{"compound": "GeSi3", "space_group": "C2/m", "system": "at 4 GPa", "method": "DFT (r2SCAN)", "lowest zone-center optical phonon frequency (negative if imaginary) [1/cm]": 95.02}
{"compound": "NbSe8W3", "space_group": "P-6m2", "method": "GFN1-xTB (tight binding)", "lowest zone-center optical phonon frequency (negative if imaginary) [1/cm]": 12.58}
{"compound": "SrCaTa2O6", "space_group": "I-42m", "method": "MACE-MPA-0 (machine-learned potential)", "lowest zone-center optical phonon frequency (negative if imaginary) [1/cm]": -88.32}
{"compound": "SiTi", "space_group": "Cmmm", "method": "DFT-PBE", "lowest zone-center optical phonon frequency (negative if imaginary) [1/cm]": 135.3}
{"compound": "GePt8Si3", "space_group": "P2/m", "method": "PET-OMAD-S (machine-learned potential)", "lowest zone-center optical phonon frequency (negative if imaginary) [1/cm]": 47.70}
{"compound": "1T-Se2Sn", "method": "rev-vdW-DF2", "lowest zone-center optical phonon frequency (negative if imaginary) [1/cm]": 120.6}
{"compound": "F5LiNa4", "space_group": "R-3m", "method": "SevenNet-l3i5 (machine-learned potential)", "lowest zone-center optical phonon frequency (negative if imaginary) [1/cm]": 75.61}
{"compound": "GeSe2Sn", "space_group": "R-3m", "method": "PET-OMat-S (machine-learned potential)", "lowest zone-center optical phonon frequency (negative if imaginary) [1/cm]": -78.46}
{"compound": "Cl12Cs4SnW", "space_group": "P4/mmm", "method": "PET-MAD-S 1.6 (machine-learned potential)", "lowest zone-center optical phonon frequency (negative if imaginary) [1/cm]": 40.91}
{"compound": "rock-salt NTi", "system": "-1.5% (110) biaxial strain", "method": "PET-OMat-S (machine-learned potential)", "lowest zone-center optical phonon frequency (negative if imaginary) [1/cm]": 492.2}
{"compound": "MoS2Se2Ta", "space_group": "P-6m2", "method": "r2SCAN+D3(BJ)", "lowest zone-center optical phonon frequency (negative if imaginary) [1/cm]": 22.81}
{"compound": "α-Ti", "space_group": "P63/mmc", "method": "DFT-PBEsol", "lowest zone-center optical phonon frequency (negative if imaginary) [1/cm]": 127.1}